Calculated properties

Calculations on AlB<sub>3</sub>N<sub>4</sub> (P6<sub>3</sub>mc) with r²SCAN+rVV10 (remark: doubtful: it includes the strain energy of another functional's geometry) yield an energy of mixing from AlN and BN in the P63mc structure of 222.6 meV/atom.
Calculations on AlB<sub>2</sub>N<sub>3</sub> (Cmc2<sub>1</sub>) with revPBE (remark: doubtful: it includes the strain energy of another functional's geometry) yield an energy of mixing from AlN and BN in the P63mc structure of 157.3 meV/atom.
With PBE+D2, we obtain for AlBN2 (Pmc21) (remark: doubtful: it includes the strain energy of another functional's geometry) an energy of mixing from AlN and BN in the P63mc structure of 249.2 meV/atom.